Computed values

With optB88-vdW//rev-vdW-DF2, we obtain for *NH$_{3}$ → *NH$_{2}$ + *H on Ir(111) predosed with oxygen to 9.7 atoms nm⁻² (surface cell area 1.03 nm²) (remark: not checked against measurements; the layer rearranges into a higher form than its reference, and a lower one may exist; the search may have missed a lower arrangement of the layer) a surface reaction energy ΔE, each adsorbate in its own cell of 1.57 eV.
With RPBE//rev-vdW-DF2, we obtain for the decomposition TiCl* ⟶ Ti* + Cl* over Si/Ti-terminated Ti$_{5}$Si$_{3}$(0001) (remark: this method puts whole depositions too far uphill; the program warned about an electronic state) a surface reaction energy ΔE, each adsorbate in its own cell of -0.20 eV.
With r²SCAN+rVV10//rev-vdW-DF2, we obtain for the surface reaction Al(CH$_{3}$CH(CH$_{2}$)CH$_{3}$)F(ads) → AlF(ads) + CH$_{3}$CH(CH$_{2}$)CH$_{3}$(ads) on RuAl(110) with Al/Ru termination (remark: this method puts whole depositions too far uphill; the slab's lower magnetic state isn't used) a surface reaction energy ΔE, each adsorbate in its own cell of -0.44 eV.
Calculations on the reaction AlI4* → AlI3* + I* on Al/Cu-terminated θ-CuAl2(101) with r²SCAN+rVV10//rev-vdW-DF2 (remark: this method puts whole depositions too far uphill) yield a surface reaction energy ΔE, each adsorbate in its own cell of -1.21 eV.